DFT results

According to ωB97M-V//ωB97X-D3(BJ), the gas-phase dissociation PdCp⁻ (rearranged) → Pd⁻ + Cp (remark: not checked against measurements) has a reaction energy for dissociation at 0 K of 2.73 eV. According to ωB97M-V//ωB97X-D3(BJ), the gas-phase dissociation CH2FCHF2⁻ (in loosely held pieces) → CHF2CHF⁻ (as loosely held pieces) + H (parent molecule: 1,1,2-trifluoroethane) (remark: not checked against measurements; the ion is at best metastable) has a reaction energy for dissociation at 0 K of 1.93 eV. According to ωB97M-V//ωB97X-D3(BJ), the gas-phase dissociation TiF3⁺ → TiF2⁺ + F (remark: not checked against measurements) has a reaction energy for dissociation at 0 K of 4.67 eV. According to ωB97M-V//ωB97X-D3(BJ), the gas-phase dissociation ZrF4(NHMe2)⁻ → ZrF4⁻ + HNMe2 (remark: not checked against measurements; the ion is at best metastable; a dipole-bound anion wouldn't show in this basis) has a reaction energy for dissociation at 0 K of 0.46 eV.